Simulation summary

single interstitial Na atom in a-Ga2O3, Fermi level at mid-gap
functional: DFT-r2SCAN
remark: not checked against measurements; a learned potential made the glass
most stable charge state: 1 e